Calculated properties

formula & case & method & remark & result \\
\hline
the reaction IrCl(CO)3* → IrCl(CO)2* + CO* on Ir(111) precovered with 5.8 CO per nm² & 1.03 nm² cell & optB88-vdW//rev-vdW-DF2 & the same calculation in rev-vdW-DF2 missed its lab check on clean surfaces' barriers; the layer rearranges into a higher form than its reference, and a lower one may exist & activation barrier from the adsorbed reactant 0.27 eV; energy of the transition state relative to the gas-phase reactant -2.12 eV; energy of the transition state less that on the clean surface, both relative to the gas 1.09 eV \\
loss of a C atom from CCHCHCHC* to the Pt(111) surface, leaving CHCHCHC* + C* & - & optB88-vdW//rev-vdW-DF2 & not checked against measurements & reaction energy (each species adsorbed separately) 0.72 eV \\
gas-phase oxygen atom transfer reaction IrH(PF3)3 + N2O → IrH(O)(PF3)3 + N2 & - & PW6B95-D3(BJ)//ωB97X-D3(BJ) & the same calculation in ωB97M-V missed its lab check on transition metals' reaction enthalpies; a species has a lower, rearranged form; strong spin-orbit coupling is left out; a species is a high-lying triplet, not what would really form & reaction enthalpy at 298 K -12.2 kJ/mol \\
thermally driven ALD of RuSi (pulse order: RuH2(PF3)4, Si3H8) on the CsCl-type RuSi(110) surface terminated by ruthenium and silicon & doses: 10 Pa for 2 s then 100 Pa for 10 s, with 5 s purges & a mean-field microkinetic model on rev-vdW-DF2 (worse than guessing on published processes) & this model missed its lab check; growth from the precursor alone may be false; unlimited, CVD-like growth from an endless supply of gas, off the film's composition, with solid SiP favoured; the precursor alone deposits more if its residues can form a compound; not yet steady & net Ru growth per cycle (300 °C) 0.43 atoms/nm²; net Si growth per cycle (300 °C) 0.64 atoms/nm² \\